Computed values

Mg3Y3Rh2Zn (P31m)
functional: AM05
DOS near E_F (about ±0.4 eV): 0.658 states/eV per atom

InB5P3As3 (Cm), Si substituting for As (next to 3 B and 1 In), 1 in 9
functional: HSE
DOS near E_F (about ±0.4 eV): 0.027 states/eV per atom

ordered In₀.₅Ga₀.₅As (P4/mmm)
functional: MS-B86bl
DOS near E_F (about ±0.4 eV): 0.505 states/eV per atom
enthalpy of mixing ΔH_mix from the Fm-3m end members InAs and GaAs: 43.26 meV per atom

MoS₂Se₂Ti (Pm)
functional: HSE
remark: doubtful: the average over energy may be far from the value at the Fermi level itself, and can even change the other way
DOS near E_F (about ±0.4 eV): 0.099 states/eV per atom

Pt₄Se₁₀Sn (P-3m1)
functional: r2SCAN+D3(BJ)
DOS near E_F (about ±0.4 eV): 0.162 states/eV per atom

Ca2AgCu4As3 (P-4m2), neutral As vacancy (4-fold site), 30-atom cell
functional: HSE
DOS near E_F (about ±0.4 eV): 0.221 states/eV per atom

B2 CoSi, palladium at the cobalt position, on 1 of 16 sublattice sites
functional: GGA-PBEsol
DOS near E_F (about ±0.4 eV): 0.701 states/eV per atom
spin polarisation of the electronic states near the Fermi level: -31.26 %
maximum local spin moment: 0.550 Bohr magnetons

Mn2CoPtNi8 (P2/m), neutral B interstitial, 24-atom cell
functional: HSE
DOS near E_F (about ±0.4 eV): 0.283 states/eV per atom
spin polarisation of the electronic states near the Fermi level: -27.51 %
net spin magnetization integrated over the cell: 31.23 Bohr magnetons
maximum local spin moment: 3.783 Bohr magnetons

B2 AlRh, antimony at the aluminum position, on 1 of 16 sublattice sites
functional: HSEsol
DOS near E_F (about ±0.4 eV): 0.340 states/eV per atom

W2RuPt (I4/mmm)
functional: r2SCAN+SOC
DOS near E_F (about ±0.4 eV): 0.464 states/eV per atom

FeGa₁₂Mn (Amm2), silicon at the gallium position (next to 1 Fe and 10 Ga), on 1 of 24 sublattice sites
functional: HSE
remark: doubtful: the cells may differ in a second way, such as a distortion that only some of them made, so their differences needn't come from the stated change
DOS near E_F (about ±0.4 eV): 0.233 states/eV per atom

Br₄I₂K₂Ta (I4/mmm)
functional: r²SCAN
DOS near E_F (about ±0.4 eV): 0.692 states/eV per atom

RhPt3Al4 (R3), neutral Al vacancy (next to 6 Al, 6 Pt and 1 Rh), 32-atom cell
functional: MS-B86bl
DOS near E_F (about ±0.4 eV): 0.427 states/eV per atom

D022 Al₃V
functional: vdW-DF-C09
DOS near E_F (about ±0.4 eV): 0.289 states/eV per atom

Pd₆ZnZr (P4/mmm), neutral palladium vacancy (site 2 of 2), supercell size: 32 atoms
functional: optPBE-vdW
DOS near E_F (about ±0.4 eV): 0.577 states/eV per atom

Ba2IrAgN (P4/mmm), neutral Ba vacancy, 30-atom cell
functional: r²SCAN
DOS near E_F (about ±0.4 eV): 0.375 states/eV per atom

Lu4Pd3PtSi4 (C2)
functional: BEEF-vdW
DOS near E_F (about ±0.4 eV): 0.564 states/eV per atom

Mo₃Nb₂Ta (P4/mmm), titanium at the niobium position, on 1 of 8 sublattice sites
functional: GAM
DOS near E_F (about ±0.4 eV): 0.903 states/eV per atom

Cu2Te (Cmcm), neutral Cu vacancy (10-fold site), 36-atom cell
functional: r2SCAN+D3(BJ)
DOS near E_F (about ±0.4 eV): 0.404 states/eV per atom

PdRh₆Ru (P4/mmm), neutral rhodium antisite on the palladium site, supercell size: 32 atoms
functional: LDA (VWN)
DOS near E_F (about ±0.4 eV): 1.258 states/eV per atom

Au₁₄GeMn (Amm2), neutral gold vacancy (site 4 of 7), supercell size: 32 atoms
functional: HISS
DOS near E_F (about ±0.4 eV): 0.276 states/eV per atom
spin polarisation of the electronic states near the Fermi level: -4.50 %
maximum local spin moment: 4.593 Bohr magnetons

6R-CaSi₂, neutral silicon vacancy (site 1 of 2), supercell size: 24 atoms
functional: revTPSS
remark: doubtful
DOS near E_F (about ±0.4 eV): 0.238 states/eV per atom

CuPd₂Pt₆ (P-6m2)
functional: r2SCAN+D3(BJ)+SOC
DOS near E_F (about ±0.4 eV): 1.137 states/eV per atom

SrCaNi4Sn2 (P-6m2), Ga substituting for Sn, 1 in 8
functional: GGA-PBEsol
DOS near E_F (about ±0.4 eV): 0.660 states/eV per atom

Cd₅Ge₂La₈Mg (I4/mmm)
functional: r²SCAN
DOS near E_F (about ±0.4 eV): 0.894 states/eV per atom
enthalpy of mixing ΔH_mix from the P4/mmm end members Mg₃La₄Ge and Cd₃La₄Ge: 1.745 meV per atom

Au₂Ge₂La (I4/mmm), neutral lanthanum vacancy, supercell size: 25 atoms
functional: r2SCAN+SOC
DOS near E_F (about ±0.4 eV): 0.327 states/eV per atom

Pt₃W (P6₃/mmc), niobium at the tungsten position, on 1 of 6 sublattice sites
functional: MS1
DOS near E_F (about ±0.4 eV): 0.544 states/eV per atom

La2Mn2Rh3B4 (Fmmm)
functional: BEEF-vdW
DOS near E_F (about ±0.4 eV): 0.385 states/eV per atom
spin polarisation of the electronic states near the Fermi level: -31.78 %
maximum local spin moment: 1.684 Bohr magnetons

AsCu₃S₄ (P-43m), beryllium at the arsenic position, on 1 of 4 sublattice sites
functional: r2SCAN+SOC
DOS near E_F (about ±0.4 eV): 0.460 states/eV per atom

Mg₂Ni₃Sc₃ (P6₃/mcm)
functional: DFT-LDA
DOS near E_F (about ±0.4 eV): 0.812 states/eV per atom

η-Cu₃OTi₃, chlorine at the oxygen position, on 1 of 4 sublattice sites
functional: optPBE-vdW
DOS near E_F (about ±0.4 eV): 0.958 states/eV per atom

Hf₆In₂Pt (P-62m), neutral hafnium vacancy (13-fold site), supercell size: 27 atoms
functional: r²SCAN
DOS near E_F (about ±0.4 eV): 0.766 states/eV per atom